Calculated properties

Within DFT-r2SCAN, NaPr2(SO4)2F3 (C2/c) is found to have an electronic permittivity of 2.76, an ionic permittivity of 6.51, a refractive index of 1.66, a birefringence of 0.035, a reflectance below the gap of 0.062 and an electronic polarisability of 17.8 Å³ per formula unit.
La4N2Se3 (C2/c) was studied in r2SCAN and r2SCAN+rVV10, where its electronic permittivity equals 6.79, its ionic permittivity equals 12.2, its refractive index equals 2.61, its birefringence equals 0.075, its reflectance below the gap equals 0.198 and its electronic polarisability equals 35.7 Å³ per formula unit.
Within DFT-HSE06, dolomite-type BaSn(BO3)2 is found to have an electronic permittivity of 2.95, a refractive index of 1.72, a birefringence of 0.098, a reflectance below the gap of 0.070 and an electronic polarisability of 12.1 Å³ per formula unit.
Within DFT-HSE06, MgAl2Se2S2 (R-3m) is found to have an electronic permittivity of 4.84, a refractive index of 2.20, a birefringence of 0.103, a reflectance below the gap of 0.141 and an electronic polarisability of 21.0 Å³ per formula unit.
Within DFT-r2SCAN, RbAl(SeO4)2 (P-3m1) (remark: has imaginary modes) is found to have an electronic permittivity of 2.49, a refractive index of 1.58, a birefringence of 0.041, a reflectance below the gap of 0.050, an electronic polarisability of 15.1 Å³ per formula unit and a highest polar longitudinal frequency of 1038 cm-1.
W3MoSe6S2 (P3m1) was studied in r2SCAN and r2SCAN+rVV10, where its electronic permittivity equals 11.8, its ionic permittivity equals 0.15, its refractive index equals 3.44, its birefringence equals 1.331, its reflectance below the gap equals 0.301 and its electronic polarisability equals 44.8 Å³ per formula unit.
Within r2SCAN and r2SCAN+rVV10, MgHgTe2 (R3m) is found to have an electronic permittivity of 8.44, an ionic permittivity of 4.84, a refractive index of 2.90, a birefringence of 0.215, a reflectance below the gap of 0.238 and an electronic polarisability of 23.2 Å³ per formula unit.
Cu6SnWS8 (F-43m) was studied in DFT-r2SCAN, where its electronic permittivity equals 7.34, its ionic permittivity equals 1.01, its refractive index equals 2.71, its birefringence equals 0.000, its reflectance below the gap equals 0.212 and its electronic polarisability equals 51.1 Å³ per formula unit.
AuCrF6 (R-3) was studied in DFT-HSE06, where its electronic permittivity equals 4.18, its refractive index equals 2.04, its birefringence equals 0.105, its reflectance below the gap equals 0.118 and its electronic polarisability equals 12.3 Å³ per formula unit.
Ca2MnAs2 (Cmc21) was studied in r2SCAN and PBEsol+U, where its electronic permittivity equals 9.67, its ionic permittivity equals 6.28, its refractive index equals 3.11, its birefringence equals 0.063, its reflectance below the gap equals 0.263 and its electronic polarisability equals 21.7 Å³ per formula unit.
Gd2Ge2O7 (Fd-3m) was studied in r2SCAN and HSE06, where its electronic permittivity equals 4.06, its ionic permittivity equals 13.5, its refractive index equals 2.01, its birefringence equals 0.000, its reflectance below the gap equals 0.113 and its electronic polarisability equals 15.1 Å³ per formula unit. In the lab, Gd2Ge2O7 (phase not stated) shows a refractive index of 1.922.
Within r2SCAN+U and HSE06, MnGaF5·2H2O (Imma) is found to have an electronic permittivity of 2.10, an ionic permittivity of 4.20, a refractive index of 1.45, a birefringence of 0.032, a reflectance below the gap of 0.034 and an electronic polarisability of 8.58 Å³ per formula unit.
Within DFT-HSE06, TlBF4 (Pnma) is found to have an electronic permittivity of 2.24, a refractive index of 1.50, a birefringence of 0.004, a reflectance below the gap of 0.040 and an electronic polarisability of 6.44 Å³ per formula unit.
InGa3O6 (Cm) was studied in DFT-r2SCAN, where its electronic permittivity equals 3.88, its ionic permittivity equals 9.99, its refractive index equals 1.97, its birefringence equals 0.055, its reflectance below the gap equals 0.107 and its electronic polarisability equals 13.7 Å³ per formula unit.
YMnFeO5 (Pbam) was studied in r2SCAN+U and HSE06, where its electronic permittivity equals 5.28, its ionic permittivity equals 9.90, its refractive index equals 2.30, its birefringence equals 0.234, its reflectance below the gap equals 0.155 and its electronic polarisability equals 12.4 Å³ per formula unit.
Sr2MnAs2 (Ibam) was studied in r2SCAN+rVV10 and PBEsol+U, where its electronic permittivity equals 9.36, its ionic permittivity equals 7.01, its refractive index equals 3.06, its birefringence equals 0.224, its reflectance below the gap equals 0.257 and its electronic polarisability equals 23.6 Å³ per formula unit.
Within DFT-r2SCAN, BaZn(SO4)2 (P-3) is found to have an electronic permittivity of 2.72, an ionic permittivity of 5.68, a refractive index of 1.65, a birefringence of 0.008, a reflectance below the gap of 0.060 and an electronic polarisability of 13.9 Å³ per formula unit.
Within r2SCAN and HSE06, EuTiO3Cl (C2/m) is found to have an electronic permittivity of 4.14, an ionic permittivity of 18.9, a refractive index of 2.04, a birefringence of 0.105, a reflectance below the gap of 0.116 and an electronic polarisability of 11.3 Å³ per formula unit.
K2ZnSi2O6 (C2221) was studied in DFT-HSE06, where its electronic permittivity equals 2.48, its refractive index equals 1.58, its birefringence equals 0.017, its reflectance below the gap equals 0.050 and its electronic polarisability equals 12.4 Å³ per formula unit.
CH4CsN3 (Pnma) was studied in r2SCAN and r2SCAN+rVV10, where its electronic permittivity equals 3.02, its refractive index equals 1.74, its birefringence equals 0.106, its reflectance below the gap equals 0.073, its electronic polarisability equals 9.39 Å³ per formula unit and its highest polar longitudinal frequency equals 3444 cm-1.
InTa3O9 (P21/m) was studied in DFT-HSE06, where its electronic permittivity equals 4.72, its refractive index equals 2.17, its birefringence equals 0.067, its reflectance below the gap equals 0.137 and its electronic polarisability equals 20.7 Å³ per formula unit.
Cu2CdSiS4 (Pmn21) was studied in DFT-r2SCAN, where its electronic permittivity equals 6.74, its ionic permittivity equals 2.48, its refractive index equals 2.60, its birefringence equals 0.069, its reflectance below the gap equals 0.197 and its electronic polarisability equals 24.0 Å³ per formula unit.
Within DFT-HSE06, Ga2SiSe (I-42d) is found to have an electronic permittivity of 10.3, a refractive index of 3.21, a birefringence of 0.056, a reflectance below the gap of 0.276 and an electronic polarisability of 16.7 Å³ per formula unit.
CsVMo2O8 (P-3m1) was studied in r2SCAN+U and HSE06 (remark: has imaginary modes), where its electronic permittivity equals 3.20, its ionic permittivity equals 3.60, its refractive index equals 1.79, its birefringence equals 0.121, its reflectance below the gap equals 0.080 and its electronic polarisability equals 23.0 Å³ per formula unit.
CoSiF6 (R-3) was studied in r2SCAN+U and HSE06, where its electronic permittivity equals 2.08, its ionic permittivity equals 2.86, its refractive index equals 1.44, its birefringence equals 0.003, its reflectance below the gap equals 0.033 and its electronic polarisability equals 5.62 Å³ per formula unit.
Within DFT-HSE06, Cs3Mo2I9 (P63/mmc) is found to have an electronic permittivity of 4.06, a refractive index of 2.01, a birefringence of 0.062, a reflectance below the gap of 0.113 and an electronic polarisability of 70.1 Å³ per formula unit.
Within DFT-HSE06, NiScTeO6 (P42nm) is found to have an electronic permittivity of 5.24, a refractive index of 2.29, a birefringence of 0.365, a reflectance below the gap of 0.154 and an electronic polarisability of 13.9 Å³ per formula unit.
sekaninaite (Fe2Al4Si5O18) was studied in r2SCAN+U and HSE06 (remark: has imaginary modes), where its electronic permittivity equals 2.38, its refractive index equals 1.54, its birefringence equals 0.016, its reflectance below the gap equals 0.046, its electronic polarisability equals 29.8 Å³ per formula unit and its highest polar longitudinal frequency equals 1234 cm-1. When it is measured, the refractive index is 1.57 (sekaninaite, orthorhombic, at 589 nm).
Within DFT-r2SCAN, Ag2SiF6 (C2/m) is found to have an electronic permittivity of 2.42, an ionic permittivity of 4.15, a refractive index of 1.55, a birefringence of 0.026, a reflectance below the gap of 0.047 and an electronic polarisability of 8.93 Å³ per formula unit.
Within r2SCAN and r2SCAN+rVV10, InS (R3m) is found to have an electronic permittivity of 6.25, an ionic permittivity of 2.52, a refractive index of 2.50, a birefringence of 0.124, a reflectance below the gap of 0.184 and an electronic polarisability of 8.00 Å³ per formula unit.
Within DFT-r2SCAN, monoclinic Ga2S3 (Cc) is found to have an electronic permittivity of 5.57, an ionic permittivity of 3.51, a refractive index of 2.36, a birefringence of 0.044, a reflectance below the gap of 0.164 and an electronic polarisability of 15.7 Å³ per formula unit. As measured, it has a size of the birefringence of 0.0239 (β, monoclinic, single crystal). As measured, Ga2S3 (γ, F-43m) has an electronic permittivity of 5.8 (298 K, infrared reflectivity).
FeHfCl6 (C2/c) was studied in r2SCAN+U+rVV10 and HSE06 (remark: has imaginary modes), where its electronic permittivity equals 3.26, its refractive index equals 1.80, its birefringence equals 0.144, its reflectance below the gap equals 0.082, its electronic polarisability equals 20.3 Å³ per formula unit and its highest polar longitudinal frequency equals 331 cm-1.